First-principles data

TASK predicts that A15 Nb$_3$Ir has a density of states within about 0.4 eV of the Fermi level of 0.616 states/eV per atom. HSE06 gives BaSr2Ca3As6 in R32 a highest zone-centre vibration of the computed cell of 231.4 cm⁻¹ and an energy of mixing from BaCaAs2 and SrCaAs2 in the P-6m2 structure of 6.256 meV/atom. r2SCAN predicts that Ta$_3$Cu$_2$ in I4/mmm, #139 (P = 4 GPa) has a density of states within about 0.2 eV of the Fermi level of 0.523 states/eV per atom. HSE06 gives CsLi$_2$Bi in Pmmn, #59 a volume of 33.5 Å³/atom. EAM (force field) gives PtPd3 in Cmmm (remark: without LO-TO splitting) a highest zone-center phonon frequency of 227 cm-1. r2SCAN+D3(BJ) gives Cu$_2$VS$_4$ in P-42m, #111 (under biaxial strain of +0.8% in the (001) plane) a lattice constant a of 5.400 Å, a lattice constant c of 4.900 Å, a density of 3.559 g/cm³, a mean distance to the nearest neighbour of 2.197 Å, a shortest distance from V to its first shell of neighbours of 2.169 Å and a longest distance from V to its first shell of neighbours of 2.169 Å. MACE-MPA-0 (machine-learned potential) gives IrPtAl$_2$ in P4/mmm, #123 a bulk modulus of 246 GPa. MACE-MPA-0 (machine-learned potential) gives LuNi3Cu2 in P6/mmm a highest zone-centre vibration of the computed cell of 317.3 cm⁻¹. HSE06 predicts that LiZn$_2$InSe$_4$ in I-42m, #121 has a volume of 24.5 Å³/atom. r2SCAN predicts that Ba$_2$MgO$_2$I$_2$ in I4/mmm, #139 has a formation energy of -2.53 eV/atom. LDA predicts that IrPS in P2$_1$3, #198 (uniaxial [001] strain of +1.2%) has a computed smallest direct gap of 2.264 eV. SevenNet-0 (machine-learned potential) gives ordered In$_{0.5}$Al$_{0.5}$O in Pna2$_1$, #33 a lowest optical phonon at the zone centre (negative if imaginary) of 30.07 cm⁻¹. LDA+U predicts that Cu3UO4 in I4/mmm has a largest spin moment on one atom of 1.166 μB. r2SCAN+SOC gives Pb$_3$Si in Pmma, #51 a volume of 35.7 Å³/atom. r2SCAN-L gives ordered Cs$_{0.5}$Rb$_{1.5}$Te in P-4m2, #115 a volume of 53.1 Å³/atom. r2SCAN gives titanium orthosilicate in Cmmm, #65 a formation energy of -3.04 eV/atom. PET-MAD-S 1.6 (machine-learned potential) gives Cu$_2$HgSiSeS$_3$ in Cm, #8 a bulk modulus of 70 GPa. HSE06 gives Rh$_5$Ni in P4/mmm, #123 (uniaxial [001] strain of +2%) a lowest optical phonon at the zone centre (negative if imaginary) of 92.85 cm⁻¹. r2SCAN+SOC predicts that MgCd$_4$SeTe$_4$ in Imm2, #44 has a mean electron effective mass of 0.11 m_e. PBEsol gives CaSe$_3$ in Pc, #7 (using the BaSe$_3$ cell parameters) a mean distance to the nearest neighbour of 2.576 Å and a mean distance from the Ca site to its 7 nearest neighbours of 3.271 Å. PBEsol predicts that yttrium(III) selenide in C2/m, #12 has a hole mass (harmonic mean over directions) of 0.460 m_e, a shear modulus (Hill average) of 28.82 GPa, a Young's modulus (Hill average) of 70.97 GPa, a Poisson's ratio (Hill average) of 0.231 and a longitudinal speed of sound in a polycrystal of 4.075 km/s. LDA predicts that Mo$_2$GaC MAX phase in P6$_3$/mmc, #194 has a density of states within about 0.2 eV of the Fermi level of 0.576 states/eV per atom. WC gives Mn$_2$CoGa in F-43m, #216 (under biaxial strain of +0.8% in the (111) plane) a density of states within about 0.2 eV of the Fermi level of 1.360 states/eV per atom, a mean Fermi velocity of 1.720 10⁵ m/s, a spin polarisation near the Fermi level of -37.19 % and a largest spin moment on one atom of 2.894 μB. HSE06 gives BaSr$_3$AsSbBr$_2$ in Pm, #6 (remark: doubtful) a mean electron effective mass of 0.35 m_e.